Within HSE06 hybrid DFT, Zr₆MnSi₂ (P-62m, hexagonal) is found to have a DOS near EF (about ±0.4 eV) of 0.813 states/eV per atom.

Ca₂ZrPd₉ (P4/mmm, tetragonal) was studied in HSE06 hybrid DFT, where its DOS near EF (about ±0.4 eV) equals 0.323 states/eV per atom.

MgIn3Ga2O8 (Imm2) was studied in HSE06 hybrid DFT, where its DOS near EF (about ±0.4 eV) equals 0.082 states/eV per atom.

The point defect Pd_Ga⁰ (5-fold site) in Y₂Pd₄Ga₃Ge (P-4m2, tetragonal) (30-atom supercell) was studied in HSEsol, where its DOS near EF (about ±0.4 eV) equals 0.413 states/eV per atom.

Zr substituting for La in SrLaNiO4 (Cmcm) (1 in 4) was studied in r2SCAN+rVV10, where its DOS near EF (about ±0.4 eV) equals 0.080 states/eV per atom, its spin polarization around the Fermi energy equals 86.18 %, its net spin magnetisation per cell equals 5 μ_B and its largest local magnetic moment (spin contribution) equals 1.395 μ_B.

Within r2SCAN+SOC, Sc substituting for Zr (3-fold site) in Zr3AlC2 MAX phase (P63/mmc) (4.17% Sc) is found to have a DOS near EF (about ±0.4 eV) of 0.282 states/eV per atom.

Within DFT-LDA, the point defect S_B in Mn₂FeB₂ (P4/mbm, tetragonal) (25% S substitution) is found to have a DOS near EF (about ±0.4 eV) of 0.657 states/eV per atom, a spin polarization around the Fermi energy of 9.12 %, a net spin magnetisation per cell of 14.01 μ_B and a largest local magnetic moment (spin contribution) of 2.832 μ_B.

Within r2SCAN meta-GGA, Pt substituting for Au (site 2 of 2) in Ca5Au4In (P4/mmm) (1 in 16) is found to have a DOS near EF (about ±0.4 eV) of 0.525 states/eV per atom.

Sb substituting for Si (4-fold site) in IrNiSi4 (R-3m) (1 in 16) was studied in DFT-LDA, where its DOS near EF (about ±0.4 eV) equals 0.268 states/eV per atom.

Within DFT (PBEsol), the point defect Zr_Au⁰ (next to 5 Au and 5 Zr) in Zr₂PdAu₃ (P4mm, tetragonal) (24-atom supercell) is found to have a DOS near EF (about ±0.4 eV) of 0.663 states/eV per atom.

The point defect V_Zr⁰ (site 1 of 4) in Zr₇CN₆ (C2/m, monoclinic) (42-atom supercell) was studied in r2SCAN meta-GGA, where its DOS near EF (about ±0.4 eV) equals 0.260 states/eV per atom.

Ba substituting for Sr in SrPdSn3 (I4mm) (1 in 5) was studied in DFT (PBEsol), where its DOS near EF (about ±0.4 eV) equals 0.328 states/eV per atom.

Sc₃As₂Te (P6₃/mmc, hexagonal) was studied in TM, where its DOS near EF (about ±0.4 eV) equals 0.296 states/eV per atom.

The point defect V_Hf⁰ (site 2 of 4) in Hf₄SSe₃Te₄ (Pm, monoclinic) (24-atom supercell) was studied in r2SCAN+D3(BJ) (remark: doubtful: the cell, or its vacuum, may be too small for this result), where its DOS near EF (about ±0.4 eV) equals 0.316 states/eV per atom.

Within SG4, the point defect Zr_Hf (site 2 of 2) in SrHf₃As₄ (P6₃/mmc, hexagonal) (on 1 of 18 sublattice sites) is found to have a DOS near EF (about ±0.4 eV) of 0.363 states/eV per atom.

Rh₂Pt₄In₃Sn₅ (Pm, monoclinic) was studied in DFT (PBEsol), where its DOS near EF (about ±0.4 eV) equals 0.376 states/eV per atom and its E_mix (ref. RhPt₂Sn₄ and RhPt₂In₄, both R-3m) equals -27.02 meV per atom.

PtNi₂Ag₃O₆ (C2/m, monoclinic) was studied in r2SCAN+rVV10, where its DOS near EF (about ±0.4 eV) equals 0.328 states/eV per atom, its spin polarization around the Fermi energy equals 89.13 % and its largest local magnetic moment (spin contribution) equals 1.374 μ_B.

Within DFT (PBEsol), NbAlC (P4/nmm, tetragonal) is found to have a DOS near EF (about ±0.4 eV) of 0.411 states/eV per atom.

The point defect P_Cu in Ba₂CuO₃ (Immm, orthorhombic) (11.1% P substitution) was studied in r2SCAN meta-GGA, where its DOS near EF (about ±0.4 eV) equals 0.163 states/eV per atom.

The point defect V_Ni⁰ in Hf₂ZrNi₄Si₄ (C2/m, monoclinic) (33-atom supercell) was studied in r2SCAN meta-GGA, where its DOS near EF (about ±0.4 eV) equals 0.366 states/eV per atom.

1T-TiSe₂ was studied in HSE12s (remark: doubtful: the average over energy may be far from the value at the Fermi level itself, and can even change the other way), where its DOS near EF (about ±0.4 eV) equals 0.130 states/eV per atom.

The point defect Hᵢ⁰ in Sn₅Si₂Ge₇ (R3m, rhombohedral) (42-atom supercell) was studied in r2SCAN meta-GGA, where its DOS near EF (about ±0.4 eV) equals 0.127 states/eV per atom.

A neutral Mo-on-Se antisite in NbMoSeTe3 (P3m1) (24-atom cell) was studied in r2SCAN+rVV10 (remark: doubtful), where its DOS near EF (about ±0.4 eV) equals 0.221 states/eV per atom, its net spin magnetisation per cell equals 0.000 μ_B and its largest local magnetic moment (spin contribution) equals 0.000 μ_B.

Within r2SCAN+rVV10, Mo₈C₃P (P422, tetragonal) is found to have a DOS near EF (about ±0.4 eV) of 0.640 states/eV per atom.